Simulation summary

According to evGW0@r²SCAN, ZrSn3S6Se2 (C2/m) has a computed smallest direct gap of 1.327 eV. At the HSE level, PbCsO₆I (P312) shows a computed smallest direct gap of 3.167 eV.